Calculated properties

ordered Hf0.5Zr0.5C (R-3m) | DFT (PBE) | DOS within ~0.4 eV of EF: 0.151 states/eV per atom